Ag1 Ba1 Cd2 Zn1 (I4mm, No. 107) by r2SCAN meta-GGA -> ρ_calc 6.950 g/cm^3, mean distance to the closest neighbouring atom 2.901 Å, unit-cell parameter a 4.605 Å, unit-cell parameter c 12.07 Å, average distance from the Cd site to its 4 nearest neighbors 2.844 Å